Calculated properties

Q: What does HSE06 hybrid DFT give for a nickel substitutional on germanium in rutile GeO2 (charge -1, spin 1/2, about D2h symmetry, nucleus: Ge with 6 O at 1.81 to 1.92 Å, 3.43 Å from the atom with the most spin, mean of 4 alike) (remark: the isotropic part lacks core polarization)?
A: The smallest-magnitude principal value of the ⁷³Ge hyperfine tensor is -3.02 MHz, the intermediate-magnitude principal value of the ⁷³Ge hyperfine tensor is -3.05 MHz and the principal ⁷³Ge HFCC of greatest magnitude is -3.83 MHz.